With r2SCAN+rVV10, we obtain for the etch step COF2(g) → COF (on 1 Al and 1 O) + F (on 1 Al), with the surface's O-Al parted (COF2 breaking its C-F bond) on clean amorphous Al2O3 surface (supercell cross-section 1.11 nm²) (remark: one patch of a glass that a learned potential made; the saddle covers only a later part of the step; charges from the smooth valence density) a total Bader charge of the atoms that came from the gas (at the transition state) of -0.34 e.
With r2SCAN+rVV10, we obtain for the etch step Cl2(g) → Cl (on 1 As) + Cl (on 1 Ga) (Cl2 breaking its Cl-Cl bond) on clean In0.5Ga0.5As(110) surface (supercell cross-section 1.46 nm²) (remark: the alloy is an ordered stand-in; charges from the smooth valence density) a total Bader charge of the atoms that came from the gas (at the transition state) of -0.68 e and a total Bader charge of the atoms that came from the gas (with the products adsorbed) of -1.08 e.
Calculations on the reaction PH2C(CH3)3(g) → PHC(CH3)3* + H* (dissociative adsorption; PHC(CH3)3 goes to the Ga atom and H to the P atom) at the two atoms of one dimer (bare Ga and bare P) on GaP(001)-2×4 mixed-dimer surface, clean (slab area 2.36 nm² per cell) with r2SCAN+rVV10 (remark: charges from the smooth valence density) yield a total Bader charge of the atoms that came from the gas (at the transition state) of -0.05 e and a total Bader charge of the atoms that came from the gas (with the products adsorbed) of -0.71 e.
Calculations on the etch step (*N)2SiF2 + H2O(g) → (*N)SiF2(OH) + *NH (H2O breaking the Si-N back bond; once the site has reacted with 1 HF; the site also has a dative bond to *NH2) on β-Si3N4(0001) with 6.0 F and 6.0 NH per nm² (1.50 nm² cell) with r2SCAN+rVV10 (remark: charges from the smooth valence density) yield a total Bader charge of the atoms that came from the gas (at the transition state) of -0.12 e.